Crystal, Space group, System, Theory, Remark, Result
zirconium nitride, #225, "relaxed [111] tensile loading at a fixed hydrostatic pressure of −2 GPa, stress and strain measured from equilibrium at that pressure", RPBE, past the first instability in r2SCAN, tensile stress (true) at 35% extension 76.5 GPa; tensile stress (true) at 37.5% extension 78.2 GPa; tensile stress (true) at 40% extension 79.0 GPa; tensile stress (true) at 42.5% extension 79.4 GPa; tensile stress (true) at 45% extension 78.7 GPa; tensile stress (true) at 47.5% extension 77.3 GPa
scandium trialuminide, #221, "L12-ordered, fully relaxed [221] tensile test", r²SCAN, -, tensile stress (true) at 15% extension 12.3 GPa; tensile stress (true) at 17.5% extension 12.6 GPa; tensile stress (true) at 20% extension 12.5 GPa; tensile stress (true) at 22.5% extension 3.96 GPa
palladium, #225, "tensile loading in the [100] direction, uniaxial stress state", r²SCAN, "a lower, probably false magnetic state was set aside; past the first instability in r2SCAN", tensile stress (true) at 37.5% extension 24.4 GPa; tensile stress (true) at 40% extension 24.3 GPa; tensile stress (true) at 42.5% extension 24.1 GPa; tensile stress (true) at 45% extension 23.8 GPa
molybdenum phosphide, #187, "WC prototype, [0001] tensile loading, all other stresses zero", GGA-PBEsol, past the first instability in r2SCAN, tensile stress (true) at 17.5% extension 34.2 GPa; tensile stress (true) at 20% extension 36.5 GPa; tensile stress (true) at 22.5% extension 39.1 GPa; tensile stress (true) at 25% extension 42.1 GPa; tensile stress (true) at 27.5% extension 44.5 GPa; tensile stress (true) at 30% extension 47.4 GPa
InP, F-43m, "ordered alloy with Sn on 1 of 8 In sites, neutral In7SnP8 cell of symmetry F-43m, in tension along [111], other stresses relaxed", RPBE, -, tensile stress (true) at 1% extension 0.64 GPa; tensile stress (true) at 2.5% extension 1.68 GPa; tensile stress (true) at 5% extension 3.52 GPa; tensile stress (true) at 7.5% extension 5.23 GPa; tensile stress (true) at 10% extension 6.70 GPa; tensile stress (true) at 12.5% extension 7.81 GPa
tantalum carbide, #225, "tensile loading in the [111] direction, uniaxial stress state", RPBE, -, tensile stress (true) at 1% extension 4.39 GPa; tensile stress (true) at 2.5% extension 10.9 GPa; tensile stress (true) at 5% extension 21.3 GPa; tensile stress (true) at 7.5% extension 30.8 GPa; tensile stress (true) at 10% extension 39.5 GPa
rhenium, #194, "tensile loading in the [0001] direction, uniaxial stress state", GGA-PBEsol, "in r2SCAN the structure is unstable, or nearly so, even before it's strained", tensile stress (true) at 15% extension 54.7 GPa; tensile stress (true) at 17.5% extension 57.5 GPa; tensile stress (true) at 20% extension 58.9 GPa; tensile stress (true) at 22.5% extension 58.5 GPa; tensile stress (true) at 25% extension 56.5 GPa
titanium disilicide, #63, "C49 structure, axes a < c < b, uniaxial tension along [001], other stresses relaxed", RPBE, past the first instability in r2SCAN, tensile stress (true) at 15% extension 22.3 GPa; tensile stress (true) at 17.5% extension 23.5 GPa; tensile stress (true) at 20% extension 24.1 GPa; tensile stress (true) at 21.2% extension 23.7 GPa; tensile stress (true) at 22.5% extension 4.69 GPa
zinc sulfide, #216, "tensile loading in the [100] direction, uniaxial stress state", RPBE, past the first instability in r2SCAN, tensile stress (true) at 32.5% extension 20.9 GPa; tensile stress (true) at 35% extension 22.0 GPa; tensile stress (true) at 37.5% extension 22.9 GPa; tensile stress (true) at 40% extension 23.7 GPa; tensile stress (true) at 42.5% extension 24.2 GPa; tensile stress (true) at 45% extension 24.6 GPa
cadmium telluride, #216, "uniaxial strain ⊥ (111), zero transverse strain", r²SCAN, -, tensile stress (true) at 15% extension 5.96 GPa; tensile stress (true) at 18% extension 4.99 GPa
ruthenium, #225, "pulled along [100] under a steady isostatic pressure of 8 GPa, otherwise free to deform, stress and strain zeroed after pressurization", r²SCAN, past the first instability in r2SCAN, tensile stress (true) at 10% extension 33.9 GPa; tensile stress (true) at 12.5% extension 40.7 GPa; tensile stress (true) at 15% extension 46.4 GPa; tensile stress (true) at 17.5% extension 50.5 GPa; tensile stress (true) at 20% extension 53.1 GPa; tensile stress (true) at 22.5% extension 54.3 GPa
gallium antimonide, #216, "pulled along [111] under a steady isostatic pressure of 8 GPa, otherwise free to deform, stress and strain zeroed after pressurization", RPBE, -, tensile stress (true) at 1% extension 1.07 GPa; tensile stress (true) at 2.5% extension 2.66 GPa; tensile stress (true) at 5% extension 5.26 GPa; tensile stress (true) at 7.5% extension 7.68 GPa; tensile stress (true) at 10% extension 9.83 GPa; tensile stress (true) at 12.5% extension 11.7 GPa